{"compound": "the reaction Ru(cyclo[C(CHCH3)CHCHCHCH])(EtCp)* → Ru(EtCp)* + cyclo[C(CHCH3)CHCHCHCH]* on Ru(0001)", "method": "RPBE//rev-vdW-DF2", "remark": "this method puts whole depositions too far uphill", "ΔE of reaction with adsorbates at infinite separation [eV]": -1.11}